First-principles data

GaBP2 in P3m1, +2% biaxial strain in the (0001) plane by PW91 -> energy relative to the unstrained structure 9.025 meV per atom, average in-plane stress (σxx + σyy)/2 (tensile > 0) 4.341 GPa
tetragonal Ca3Cu2O4Cl2 in I4/mmm, (001) in-plane biaxial strain of +1% by DFT-PBE -> energy relative to the unstrained structure 2.087 meV per atom, average in-plane stress (σxx + σyy)/2 (tensile > 0) 2.305 GPa
trigonal Al3BiAsSb in P3m1 by DFT (LDA) -> compression modulus 57 GPa
monoclinic Ga2Al2NP3 in Pm by PET-OMAD-S (machine-learned potential) -> lowest q = 0 optical phonon frequency ν_opt (minus sign if imaginary) 81.20 cm^-1